Relaxed structures from a DFT study of the reaction Zr(NMe2)4 → Zr(NMe2)3* + NMe2* (dissociative adsorption) on bare anatase TiO2(101)

They can include metastable forms, forms that only their symmetry keeps from distorting, and reference structures, such as a clean host or a free molecule. Many lattices were held, and may come from another functional. Learned potentials proposed many of the starting structures, and made any amorphous part.

A slab (8 C, 24 H, 4 N, 96 O, 48 Ti and 1 Zr atoms), relaxed in r2SCAN+rVV10 with the first 36 atoms held:
181
Lattice="11.3252 0 0 0 10.2475 0 0 0 30" pbc="T T F"
O 3.773 1.525 6
O 7.548 1.525 6
O 11.323 1.525 6
O 1.886 6.649 6
O 5.661 6.649 6
O 9.436 6.649 6
O 1.886 3.627 6.66
O 5.661 3.627 6.66
O 9.436 3.627 6.66
O 3.773 8.751 6.66
O 7.548 8.751 6.66
O 11.323 8.751 6.66
Ti 3.774 3.12 6.878
Ti 7.549 3.12 6.878
Ti 11.324 3.12 6.878
Ti 1.886 8.243 6.878
Ti 5.661 8.243 6.878
Ti 9.436 8.243 6.878
Ti 3.773 0.345 7.408
Ti 7.548 0.345 7.408
Ti 11.323 0.345 7.408
O 3.773 5.083 7.402
O 7.548 5.083 7.402
O 11.324 5.083 7.402
Ti 1.885 5.469 7.408
Ti 5.66 5.469 7.408
Ti 9.435 5.469 7.408
O 1.886 10.207 7.402
O 5.661 10.207 7.402
O 9.436 10.207 7.402
O 3.774 2.171 8.378
O 7.549 2.171 8.378
O 11.324 2.171 8.378
O 1.886 7.295 8.378
O 5.661 7.295 8.378
O 9.436 7.295 8.378
O 5.66 5.043 9.449
O 9.436 5.045 9.448
O 1.888 5.041 9.456
O 3.773 10.164 9.455
O 7.55 10.164 9.45
O 11.324 10.161 9.466
Ti -0.001 1.645 10.316
Ti 3.775 1.672 10.321
Ti 7.549 1.674 10.321
Ti 1.885 6.785 10.303
Ti 5.661 6.801 10.32
Ti 9.439 6.803 10.315
O 1.886 2.066 10.371
O 5.661 2.072 10.37
O 9.437 2.067 10.37
O 0.001 7.196 10.376
O 3.771 7.196 10.372
O 7.55 7.198 10.367
O -0.001 3.567 10.931
O 3.774 3.565 10.942
O 7.549 3.566 10.941
O 5.661 8.69 10.947
Ti 1.879 3.929 11.015
Ti 9.445 3.945 10.98
Ti 5.661 3.955 10.986
O 1.887 8.689 10.951
O 9.437 8.689 10.952
Ti 0.005 9.064 11.046
Ti 3.768 9.075 10.995
Ti 7.549 9.077 10.989
O 3.77 0.617 11.848
O 7.545 0.612 11.841
O 1.879 5.736 11.84
O 5.665 5.741 11.839
O 9.442 5.74 11.84
O 0.007 0.618 11.857
O 9.455 3.54 12.944
O 1.88 3.529 12.976
O 5.653 3.548 12.957
O 3.773 8.669 12.966
O 7.553 8.663 12.963
O 11.324 8.66 12.998
Ti -0.001 0.164 13.816
Ti 3.777 0.211 13.809
Ti 7.549 0.204 13.81
Ti 1.884 5.321 13.753
Ti 5.662 5.338 13.805
Ti 9.442 5.348 13.781
O 3.774 5.721 13.846
O 7.55 5.725 13.847
O 1.887 0.591 13.887
O 5.66 0.584 13.868
O 9.44 0.584 13.858
O 0 5.711 13.884
O 3.782 2.08 14.445
O 7.547 2.087 14.389
O 1.889 7.205 14.442
O 5.661 7.21 14.431
O 11.322 2.079 14.479
Ti 5.665 2.491 14.474
Ti 9.443 2.473 14.454
O 9.437 7.199 14.466
Ti 3.765 7.602 14.481
Ti 7.55 7.611 14.484
Ti 1.88 2.441 14.572
Ti 0.011 7.569 14.621
O 9.411 4.239 15.321
O 1.91 4.275 15.329
O 5.668 4.252 15.35
O 0.004 9.384 15.378
O 3.763 9.368 15.359
O 7.552 9.373 15.354
O 5.713 2.017 16.424
O 9.351 2.014 16.415
O 3.788 7.137 16.432
O 7.513 7.139 16.435
O 1.936 2.073 16.502
O 0.025 7.158 16.506
Ti 1.905 3.907 17.23
O 0.006 4.34 17.249
Ti 9.488 3.897 17.286
Ti 5.676 3.838 17.387
O 3.784 4.242 17.387
O 7.555 4.208 17.421
Ti 11.296 8.901 17.373
Ti 3.784 8.991 17.363
Ti 7.562 8.959 17.397
O 5.679 9.35 17.402
O 9.428 9.382 17.384
O 1.872 9.382 17.462
Ti 5.673 1.063 17.912
Ti 9.426 1.092 17.919
Ti 3.791 6.21 17.94
Ti 7.542 6.18 17.922
O 3.796 0.585 18.06
O 11.294 0.582 18.14
Ti 1.845 0.977 18.123
O 9.414 5.694 18.073
O 7.56 0.573 18.191
O 1.925 5.712 18.175
O 5.667 5.673 18.184
Ti 0.014 6.11 18.224
O 5.641 2.658 18.808
O 9.704 2.728 18.768
O 1.661 2.879 18.791
O 3.788 7.818 18.803
O 7.582 7.78 18.812
O 11.237 7.833 18.856
H 9.97 0.144 20.192
N 1.885 0.831 20.203
N 11.227 5.232 20.219
H 3.665 1.983 20.319
H 9.218 4.526 20.362
H 0.444 9.533 20.382
H 3.886 0.239 20.549
Zr 0.524 2.885 20.5
H 2.113 8.995 20.545
H 3.074 4.365 20.609
H 1.711 6.283 20.631
H 9.407 6.281 20.615
H 8.522 1.017 20.786
C 3.219 1.09 20.756
C 9.864 5.297 20.79
C 1.417 9.814 20.776
C 9.541 0.687 21.044
C 0.714 6.148 21.052
H 0.241 7.136 21.102
N 10.377 1.795 21.429
C 3.021 4.143 21.681
H 3.166 1.215 21.844
H 9.449 10.186 21.847
H 3.918 3.561 21.94
H 9.899 5.157 21.879
H 1.338 9.902 21.87
N 1.81 3.405 21.998
H 0.812 5.758 22.073
H 3.074 5.096 22.227
H 8.808 2.815 22.432
C 9.839 2.463 22.599
H 10.441 3.34 22.869
C 1.791 3.027 23.395
H 9.832 1.799 23.478
H 0.968 2.342 23.608
H 2.727 2.518 23.674
H 1.696 3.904 24.056

A slab (8 C, 24 H, 4 N, 96 O, 48 Ti and 1 Zr atoms), relaxed in r2SCAN+rVV10 with the first 36 atoms held:
181
Lattice="11.3252 0 0 0 10.2475 0 0 0 30" pbc="T T F"
O 3.773 1.525 6
O 7.548 1.525 6
O 11.323 1.525 6
O 1.886 6.649 6
O 5.661 6.649 6
O 9.436 6.649 6
O 1.886 3.627 6.66
O 5.661 3.627 6.66
O 9.436 3.627 6.66
O 3.773 8.751 6.66
O 7.548 8.751 6.66
O 11.323 8.751 6.66
Ti 3.774 3.12 6.878
Ti 7.549 3.12 6.878
Ti 11.324 3.12 6.878
Ti 1.886 8.243 6.878
Ti 5.661 8.243 6.878
Ti 9.436 8.243 6.878
Ti 3.773 0.345 7.408
Ti 7.548 0.345 7.408
Ti 11.323 0.345 7.408
O 3.773 5.083 7.402
O 7.548 5.083 7.402
O 11.324 5.083 7.402
Ti 1.885 5.469 7.408
Ti 5.66 5.469 7.408
Ti 9.435 5.469 7.408
O 1.886 10.207 7.402
O 5.661 10.207 7.402
O 9.436 10.207 7.402
O 3.774 2.171 8.378
O 7.549 2.171 8.378
O 11.324 2.171 8.378
O 1.886 7.295 8.378
O 5.661 7.295 8.378
O 9.436 7.295 8.378
O 9.438 5.043 9.45
O 7.549 10.165 9.447
O 1.888 5.039 9.461
O 5.66 5.041 9.451
O 3.773 10.166 9.454
O 11.323 10.163 9.462
Ti 0.002 1.653 10.315
Ti 3.775 1.673 10.32
Ti 7.548 1.676 10.319
Ti 1.885 6.775 10.304
Ti 5.658 6.799 10.32
Ti 9.438 6.803 10.314
O 1.887 2.069 10.375
O 5.662 2.073 10.371
O 9.438 2.07 10.37
O 0 7.193 10.374
O 3.77 7.194 10.373
O 7.549 7.196 10.367
O 0 3.566 10.94
O 3.775 3.565 10.949
O 7.55 3.566 10.945
O 1.886 8.69 10.945
O 5.66 8.69 10.942
O 9.437 8.689 10.944
Ti 1.882 3.928 11.038
Ti 9.444 3.944 10.982
Ti 5.661 3.956 10.991
Ti 0.007 9.063 11.029
Ti 3.764 9.073 10.993
Ti 7.548 9.076 10.982
O 3.77 0.617 11.847
O 7.547 0.613 11.837
O 1.877 5.739 11.846
O 5.662 5.741 11.841
O 9.438 5.74 11.842
O 0.011 0.617 11.852
O 1.884 3.534 12.992
O 5.658 3.548 12.964
O 9.454 3.537 12.951
O 3.77 8.67 12.96
O 7.552 8.664 12.953
O 11.32 8.66 12.984
Ti 0.004 0.179 13.803
Ti 3.78 0.212 13.804
Ti 7.548 0.208 13.802
Ti 1.883 5.302 13.763
Ti 5.655 5.334 13.811
Ti 9.438 5.349 13.778
O 1.89 0.591 13.897
O 5.663 0.589 13.864
O 9.442 0.589 13.852
O 3.769 5.712 13.854
O 7.548 5.718 13.854
O 11.321 5.707 13.88
O 7.55 2.087 14.395
O 1.885 7.211 14.423
O 5.655 7.211 14.419
O 3.786 2.079 14.45
O 11.323 2.075 14.486
Ti 5.665 2.492 14.485
Ti 9.444 2.468 14.459
O 9.434 7.199 14.459
Ti 3.758 7.6 14.478
Ti 7.544 7.612 14.472
Ti 1.886 2.426 14.629
Ti 0.013 7.575 14.577
O 9.417 4.238 15.33
O 3.778 9.363 15.349
O 7.555 9.375 15.341
O 1.893 4.283 15.358
O 5.66 4.256 15.36
O 11.323 9.38 15.357
O 5.731 2.025 16.429
O 9.349 2.014 16.432
O 3.76 7.128 16.426
O 7.488 7.147 16.418
O 1.945 2.076 16.514
O 0.038 7.155 16.484
Ti 1.901 3.856 17.244
Ti 9.474 3.909 17.272
O 0.006 4.316 17.301
Ti 11.312 8.939 17.34
O 9.43 9.408 17.344
Ti 5.661 3.835 17.401
O 3.764 4.226 17.426
O 7.55 4.202 17.447
Ti 3.783 9.001 17.351
Ti 7.567 8.965 17.382
O 5.694 9.349 17.388
O 1.876 9.375 17.43
Ti 5.679 1.06 17.913
Ti 9.428 1.085 17.931
Ti 3.762 6.216 17.943
Ti 7.524 6.187 17.9
O 3.826 0.59 18.03
O 9.408 5.72 17.99
Ti 0.006 6.165 18.141
O 7.573 0.569 18.212
O 11.29 0.557 18.177
O 1.901 5.706 18.212
O 5.651 5.681 18.165
Ti 1.853 0.929 18.28
O 5.639 2.655 18.815
O 9.726 2.745 18.79
O 1.612 2.821 18.845
O 3.791 7.826 18.794
O 7.597 7.78 18.795
O 11.22 7.861 18.822
N 2.086 0.497 20.14
N 11.042 5.349 20.244
H 10.202 0.207 20.291
H 3.671 1.875 20.318
Zr 0.256 3.166 20.34
H 9.01 4.69 20.317
H 0.644 9.231 20.343
H 2.977 4.434 20.417
H 9.232 6.454 20.467
H 4.072 0.195 20.736
C 9.652 5.475 20.732
H 1.534 6.36 20.684
H 8.63 0.899 20.807
C 3.288 0.971 20.792
H 2.252 8.807 20.93
C 1.518 9.623 20.856
C 9.679 0.723 21.103
C 0.528 6.247 21.09
H 0.068 7.24 21.12
N 10.346 1.954 21.445
C 2.914 4.201 21.486
H 3.799 3.601 21.744
N 1.69 3.481 21.788
H 9.622 5.395 21.827
H 9.66 0.013 21.945
H 3.1 1.183 21.852
H 1.233 9.927 21.876
H 2.986 5.144 22.049
H 0.603 5.862 22.116
H 8.641 2.841 22.352
C 9.7 2.616 22.56
H 10.2 3.563 22.8
C 1.662 3.118 23.19
H 0.835 2.44 23.401
H 9.738 2.001 23.473
H 2.595 2.613 23.484
H 1.568 4.004 23.841

A slab (8 C, 24 H, 4 N, 96 O, 48 Ti and 1 Zr atoms), relaxed in r2SCAN+rVV10 with the first 36 atoms held:
181
Lattice="11.3252 0 0 0 10.2475 0 0 0 30" pbc="T T F"
O 3.773 1.525 6
O 7.548 1.525 6
O 11.323 1.525 6
O 1.885 6.649 6
O 5.661 6.649 6
O 9.436 6.649 6
O 1.886 3.627 6.66
O 5.661 3.627 6.66
O 9.436 3.627 6.66
O 3.773 8.751 6.66
O 7.548 8.751 6.66
O 11.323 8.751 6.66
Ti 3.774 3.12 6.878
Ti 7.549 3.12 6.878
Ti 11.324 3.12 6.878
Ti 1.886 8.243 6.878
Ti 5.661 8.243 6.878
Ti 9.436 8.243 6.878
Ti 3.773 0.345 7.408
Ti 7.548 0.345 7.408
Ti 11.323 0.345 7.408
O 3.773 5.083 7.402
O 7.548 5.083 7.402
O 11.323 5.083 7.402
Ti 1.885 5.469 7.408
Ti 5.66 5.469 7.408
Ti 9.435 5.469 7.408
O 1.886 10.207 7.402
O 5.661 10.207 7.402
O 9.436 10.207 7.402
O 3.773 2.171 8.378
O 7.549 2.171 8.378
O 11.324 2.171 8.378
O 1.886 7.295 8.378
O 5.661 7.295 8.378
O 9.436 7.295 8.378
O 5.66 5.042 9.447
O 1.886 5.041 9.453
O 9.435 5.04 9.453
O 3.773 10.164 9.452
O 7.55 10.164 9.45
O 11.324 10.16 9.467
Ti 11.323 1.649 10.319
Ti 3.773 1.675 10.32
Ti 7.547 1.673 10.319
Ti 1.882 6.789 10.305
Ti 5.661 6.802 10.319
Ti 9.441 6.791 10.306
O 1.885 2.066 10.37
O 5.66 2.072 10.366
O 9.435 2.066 10.37
O 3.77 7.198 10.368
O 7.552 7.197 10.366
O 11.324 7.197 10.375
O 3.772 3.564 10.943
O 7.548 3.565 10.941
O 11.323 3.564 10.929
O 5.661 8.69 10.942
Ti 1.877 3.933 11.01
Ti 9.442 3.933 11.006
Ti 5.66 3.955 10.985
O 1.884 8.689 10.952
O 9.438 8.689 10.952
Ti 0 9.069 11.04
Ti 3.769 9.075 10.989
Ti 7.554 9.074 10.988
O 3.771 0.616 11.845
O 7.547 0.614 11.842
O 1.876 5.734 11.838
O 5.663 5.742 11.836
O 9.446 5.735 11.837
O 11.322 0.619 11.859
O 1.862 3.526 12.969
O 9.455 3.527 12.968
O 5.656 3.551 12.955
O 3.771 8.67 12.96
O 7.549 8.669 12.958
O 11.322 8.665 13.006
Ti 3.77 0.213 13.804
Ti 7.546 0.213 13.802
Ti 11.321 0.177 13.827
Ti 1.88 5.331 13.761
Ti 5.662 5.346 13.801
Ti 9.443 5.33 13.756
O 3.773 5.731 13.83
O 7.549 5.729 13.833
O 1.881 0.597 13.879
O 5.658 0.583 13.871
O 9.436 0.594 13.877
O 11.323 5.714 13.889
O 3.777 2.086 14.42
O 7.539 2.087 14.406
O 5.661 7.215 14.429
O 9.438 7.205 14.45
O 11.32 2.079 14.515
Ti 5.658 2.495 14.47
O 1.883 7.204 14.454
Ti 3.763 7.604 14.473
Ti 7.557 7.606 14.472
Ti 1.88 2.456 14.551
Ti 9.433 2.454 14.55
Ti 11.322 7.583 14.604
O 1.936 4.27 15.312
O 5.663 4.259 15.346
O 9.392 4.268 15.311
O 7.568 9.372 15.349
O 3.745 9.372 15.352
O 11.321 9.394 15.385
O 5.67 2.024 16.416
O 3.795 7.141 16.423
O 7.527 7.14 16.421
O 1.964 2.073 16.506
O 9.32 2.07 16.503
O 11.315 7.187 16.521
Ti 1.871 3.922 17.24
Ti 9.459 3.924 17.233
O 0.004 4.411 17.152
Ti 5.661 3.848 17.38
O 3.776 4.239 17.401
O 7.544 4.229 17.415
Ti 11.308 8.877 17.382
Ti 3.778 8.976 17.357
Ti 7.54 8.976 17.358
O 5.658 9.343 17.359
O 1.856 9.408 17.447
O 9.449 9.42 17.437
Ti 5.658 1.069 17.901
Ti 3.783 6.203 17.925
Ti 7.537 6.199 17.922
O 3.796 0.565 18.116
O 7.515 0.561 18.141
Ti 1.89 1.004 18.088
Ti 9.418 1.03 18.099
O 1.918 5.733 18.115
O 9.401 5.726 18.106
O 5.66 5.682 18.176
Ti 11.322 6.079 18.226
O 11.313 0.654 18.262
O 9.812 2.906 18.748
O 5.646 2.66 18.798
O 1.577 2.908 18.78
O 3.773 7.816 18.791
O 7.544 7.812 18.788
O 11.29 7.809 18.881
Zr 0.031 2.473 20.132
N 11.311 4.927 20.126
N 1.855 0.94 20.195
N 9.409 1.025 20.223
H 8.07 2.673 20.243
H 10.152 9.283 20.215
H 0.77 9.372 20.326
H 3.314 2.472 20.394
H 9.217 4.791 20.417
H 3.931 0.825 20.571
H 7.32 1.107 20.558
H 2.063 5.077 20.55
H 8.431 9.422 20.565
C 8.217 1.714 20.74
H 1.2 6.617 20.655
H 2.492 9.218 20.661
C 9.409 9.894 20.727
C 3.078 1.482 20.792
C 1.617 9.87 20.79
C 10.083 5.277 20.87
C 1.119 5.539 20.855
H 9.9 6.362 20.871
H 8.271 1.889 21.82
H 9.624 9.854 21.804
H 2.987 1.536 21.881
H 10.159 4.944 21.915
H 0.999 5.423 21.935
H 1.419 9.974 21.868
N 0.089 2.496 22.214
H 1.969 3.486 22.215
H 9.728 1.36 22.776
C 1.223 3.087 22.904
C 10.54 1.927 23.218
H 1.725 2.344 23.544
H 0.905 3.913 23.562
H 11.099 1.245 23.878
H 10.102 2.707 23.864

A slab (8 C, 24 H, 4 N, 96 O, 48 Ti and 1 Zr atoms), relaxed in r2SCAN+rVV10 with the first 36 atoms held:
181
Lattice="11.3252 0 0 0 10.2475 0 0 0 30" pbc="T T F"
O 3.773 1.525 6
O 7.548 1.525 6
O 11.323 1.525 6
O 1.885 6.649 6
O 5.661 6.649 6
O 9.436 6.649 6
O 1.886 3.627 6.66
O 5.661 3.627 6.66
O 9.436 3.627 6.66
O 3.773 8.751 6.66
O 7.548 8.751 6.66
O 11.323 8.751 6.66
Ti 3.774 3.12 6.878
Ti 7.549 3.12 6.878
Ti 11.324 3.12 6.878
Ti 1.886 8.243 6.878
Ti 5.661 8.243 6.878
Ti 9.436 8.243 6.878
Ti 3.773 0.345 7.408
Ti 7.548 0.345 7.408
Ti 11.323 0.345 7.408
O 3.773 5.083 7.402
O 7.548 5.083 7.402
O 11.323 5.083 7.402
Ti 1.885 5.469 7.408
Ti 5.66 5.469 7.408
Ti 9.435 5.469 7.408
O 1.886 10.207 7.402
O 5.661 10.207 7.402
O 9.436 10.207 7.402
O 3.773 2.171 8.378
O 7.549 2.171 8.378
O 11.324 2.171 8.378
O 1.886 7.295 8.378
O 5.661 7.295 8.378
O 9.436 7.295 8.378
O 5.661 5.043 9.448
O 1.886 5.041 9.454
O 9.436 5.041 9.454
O 3.772 10.166 9.45
O 7.551 10.166 9.45
O 11.323 10.161 9.468
Ti 3.774 1.676 10.319
Ti 7.548 1.676 10.319
Ti 11.324 1.651 10.319
Ti 1.881 6.79 10.305
Ti 5.661 6.803 10.318
Ti 9.441 6.79 10.306
O 1.886 2.068 10.37
O 5.661 2.075 10.367
O 9.436 2.068 10.37
O 3.77 7.198 10.368
O 7.552 7.198 10.368
O 11.324 7.198 10.377
O 3.773 3.566 10.945
O 7.549 3.566 10.945
O 11.324 3.565 10.931
O 5.661 8.691 10.941
Ti 1.878 3.933 11.011
Ti 9.443 3.934 11.011
Ti 5.661 3.957 10.987
O 1.884 8.69 10.951
O 9.438 8.69 10.951
Ti -0.001 9.07 11.041
Ti 3.768 9.076 10.987
Ti 7.555 9.075 10.987
O 3.773 0.618 11.842
O 7.548 0.618 11.842
O 1.875 5.737 11.838
O 5.662 5.743 11.835
O 9.447 5.737 11.838
O 11.324 0.622 11.859
O 1.863 3.529 12.971
O 9.458 3.529 12.971
O 5.661 3.553 12.958
O 3.771 8.674 12.956
O 7.551 8.674 12.956
O 11.324 8.67 13.006
Ti -0.001 0.185 13.826
Ti 3.775 0.219 13.801
Ti 7.548 0.219 13.801
Ti 1.879 5.332 13.758
Ti 5.661 5.348 13.802
Ti 9.443 5.331 13.758
O 3.773 5.735 13.829
O 7.549 5.734 13.83
O 1.883 0.603 13.875
O 5.661 0.589 13.87
O 9.439 0.603 13.874
O 11.323 5.715 13.892
O 3.781 2.09 14.418
O 7.541 2.09 14.418
O 5.661 7.219 14.421
O 11.323 2.083 14.525
Ti 5.661 2.5 14.477
O 1.883 7.207 14.451
O 9.438 7.207 14.45
Ti 3.763 7.608 14.467
Ti 7.558 7.609 14.467
Ti 1.887 2.457 14.557
Ti 9.436 2.457 14.558
Ti 11.323 7.587 14.601
O 1.94 4.273 15.312
O 5.661 4.264 15.349
O 9.382 4.273 15.312
O 3.748 9.38 15.347
O 7.574 9.38 15.347
O 11.323 9.401 15.385
O 5.661 2.03 16.428
O 3.802 7.152 16.414
O 7.521 7.152 16.414
O 1.991 2.075 16.509
O 9.331 2.075 16.509
O 11.322 7.199 16.516
O 11.323 4.415 17.135
Ti 1.862 3.931 17.235
Ti 9.459 3.931 17.237
O 5.661 9.363 17.349
Ti 5.661 3.853 17.387
O 3.776 4.239 17.417
O 7.545 4.239 17.417
Ti 11.323 8.902 17.38
Ti 3.781 8.987 17.352
Ti 7.54 8.987 17.353
O 1.87 9.428 17.438
O 9.451 9.428 17.439
Ti 5.661 1.08 17.921
Ti 3.786 6.209 17.911
Ti 7.536 6.209 17.911
Ti 1.903 1.032 18.105
Ti 9.42 1.033 18.106
O 1.916 5.745 18.081
O 9.405 5.744 18.084
O 3.804 0.568 18.163
O 7.518 0.569 18.164
O 5.661 5.693 18.166
Ti 11.324 6.098 18.198
O 11.323 0.651 18.258
O 5.661 2.673 18.81
O 1.524 2.916 18.761
O 9.798 2.916 18.762
O 3.782 7.819 18.781
O 7.539 7.819 18.781
O 11.323 7.819 18.873
N 0.001 4.904 20.1
N 1.871 0.986 20.221
N 9.452 0.987 20.222
Zr 0 2.474 20.156
H 1.04 9.276 20.272
H 10.281 9.276 20.272
H 2.097 4.942 20.365
H 9.232 4.949 20.369
H 2.802 9.333 20.361
H 8.519 9.334 20.361
H 3.119 2.685 20.469
H 8.204 2.686 20.47
H 3.924 1.133 20.728
H 7.399 1.135 20.729
H 1.313 6.491 20.713
H 10.023 6.491 20.731
C 1.881 9.838 20.679
C 9.44 9.838 20.68
C 1.206 5.399 20.8
C 10.125 5.397 20.807
C 2.983 1.682 20.877
C 8.34 1.684 20.878
H 1.844 9.783 21.775
H 9.477 9.784 21.776
H 11.318 0.56 21.934
H 10.139 5.143 21.869
H 1.193 5.157 21.865
H 2.805 1.76 21.959
H 8.518 1.762 21.959
N 0.008 2.667 22.234
C 0.001 1.3 22.736
H 0.018 4.584 23.149
H 0.89 1.093 23.354
H 10.438 1.105 23.36
C 0.03 3.527 23.396
H 0.929 3.34 24.006
H 10.485 3.332 24.044

A slab (8 C, 24 H, 4 N, 96 O, 48 Ti and 1 Zr atoms), relaxed in r2SCAN+rVV10 with the first 36 atoms held:
181
Lattice="11.3252 0 0 0 10.2475 0 0 0 30" pbc="T T F"
O 3.773 1.525 6
O 7.548 1.525 6
O 11.323 1.525 6
O 1.886 6.649 6
O 5.661 6.649 6
O 9.436 6.649 6
O 1.886 3.627 6.66
O 5.661 3.627 6.66
O 9.436 3.627 6.66
O 3.773 8.751 6.66
O 7.548 8.751 6.66
O 11.323 8.751 6.66
Ti 3.774 3.12 6.878
Ti 7.549 3.12 6.878
Ti 11.324 3.12 6.878
Ti 1.886 8.243 6.878
Ti 5.661 8.243 6.878
Ti 9.436 8.243 6.878
Ti 3.773 0.345 7.408
Ti 7.548 0.345 7.408
Ti 11.323 0.345 7.408
O 3.773 5.083 7.402
O 7.548 5.083 7.402
O 11.324 5.083 7.402
Ti 1.885 5.469 7.408
Ti 5.66 5.469 7.408
Ti 9.435 5.469 7.408
O 1.886 10.207 7.402
O 5.661 10.207 7.402
O 9.436 10.207 7.402
O 3.774 2.171 8.378
O 7.549 2.171 8.378
O 11.324 2.171 8.378
O 1.886 7.295 8.378
O 5.661 7.295 8.378
O 9.436 7.295 8.378
O 5.661 5.042 9.447
O 1.886 5.04 9.454
O 9.436 5.039 9.453
O 3.772 10.164 9.451
O 7.551 10.164 9.451
O 11.324 10.159 9.468
Ti -0.001 1.646 10.318
Ti 3.774 1.674 10.319
Ti 7.548 1.673 10.319
Ti 1.884 6.789 10.305
Ti 5.663 6.804 10.318
Ti 9.443 6.789 10.305
O 1.886 2.065 10.371
O 5.661 2.071 10.367
O 9.436 2.065 10.371
O 0 7.196 10.376
O 3.771 7.197 10.368
O 7.553 7.196 10.368
O 3.773 3.563 10.945
O 7.549 3.563 10.945
O 11.324 3.563 10.933
O 5.662 8.69 10.944
Ti 1.878 3.932 11.009
Ti 9.444 3.93 11.008
Ti 5.661 3.955 10.983
O 1.885 8.688 10.953
O 9.439 8.688 10.953
Ti 3.768 9.075 10.988
Ti 7.555 9.073 10.988
Ti 11.324 9.067 11.045
O 3.772 0.616 11.844
O 7.551 0.614 11.843
O 1.878 5.735 11.837
O 5.664 5.741 11.835
O 9.448 5.734 11.838
O 11.323 0.618 11.86
O 1.865 3.526 12.97
O 5.659 3.55 12.954
O 9.455 3.525 12.97
O 0 8.664 13.006
O 3.774 8.668 12.959
O 7.553 8.667 12.958
Ti 3.772 0.211 13.804
Ti 7.547 0.212 13.802
Ti 11.323 0.174 13.827
Ti 1.884 5.327 13.758
Ti 5.666 5.345 13.799
Ti 9.447 5.33 13.756
O 3.776 5.73 13.829
O 7.552 5.728 13.831
O 1.883 0.595 13.877
O 5.66 0.581 13.87
O 9.438 0.594 13.879
O 0.002 5.712 13.889
O 3.78 2.083 14.422
O 7.541 2.085 14.41
O 5.664 7.212 14.429
O 11.322 2.078 14.516
Ti 5.66 2.494 14.468
O 1.887 7.202 14.455
O 9.441 7.203 14.451
Ti 3.767 7.602 14.469
Ti 7.561 7.604 14.471
Ti 1.882 2.453 14.553
Ti 9.435 2.452 14.551
Ti 0.002 7.578 14.607
O 1.944 4.269 15.313
O 5.666 4.258 15.345
O 9.395 4.269 15.312
O 3.748 9.371 15.351
O 7.572 9.371 15.35
O 11.323 9.393 15.387
O 5.674 2.024 16.415
O 3.805 7.14 16.421
O 7.533 7.139 16.422
O 1.966 2.071 16.503
O 9.328 2.07 16.503
O 11.322 7.186 16.518
O 0.011 4.41 17.148
Ti 1.877 3.923 17.238
Ti 9.467 3.925 17.231
Ti 5.668 3.847 17.378
O 3.783 4.238 17.402
O 7.551 4.227 17.42
Ti 11.313 8.878 17.38
Ti 3.783 8.974 17.356
Ti 7.544 8.975 17.357
O 5.663 9.343 17.359
O 1.862 9.404 17.445
O 9.453 9.419 17.437
Ti 5.663 1.069 17.9
Ti 3.792 6.202 17.922
Ti 7.544 6.199 17.923
O 3.801 0.564 18.115
O 7.521 0.561 18.142
Ti 1.896 1.001 18.085
Ti 9.423 1.029 18.097
O 1.925 5.734 18.104
O 9.409 5.724 18.111
O 5.667 5.68 18.177
Ti 0.004 6.078 18.225
O 11.319 0.649 18.258
O 9.827 2.906 18.745
O 5.651 2.659 18.796
O 1.589 2.904 18.779
O 3.78 7.814 18.79
O 7.549 7.811 18.789
O 11.296 7.808 18.878
Zr 0.041 2.471 20.127
N 0.015 4.928 20.117
N 1.858 0.926 20.191
N 9.415 1.033 20.22
H 8.075 2.68 20.214
H 10.149 9.288 20.221
H 0.761 9.365 20.312
H 3.333 2.441 20.397
H 9.251 4.813 20.436
H 2.1 5.043 20.515
H 3.932 0.786 20.568
H 7.327 1.121 20.565
H 1.265 6.599 20.63
H 2.481 9.197 20.65
H 8.43 9.436 20.573
C 8.225 1.732 20.73
C 9.41 9.905 20.732
C 3.086 1.453 20.79
C 1.168 5.522 20.83
C 1.611 9.855 20.78
C 10.128 5.294 20.875
H 9.952 6.38 20.872
H 8.283 1.93 21.806
H 9.627 9.87 21.809
H 2.995 1.503 21.88
H 10.214 4.966 21.921
H 1.058 5.409 21.912
H 1.411 9.956 21.858
N 0.099 2.5 22.208
H 1.995 3.457 22.191
H 9.725 1.391 22.783
C 1.246 3.077 22.888
C 10.537 1.964 23.218
H 1.738 2.33 23.531
H 0.946 3.913 23.541
H 10.099 2.762 23.842
H 11.085 1.294 23.9
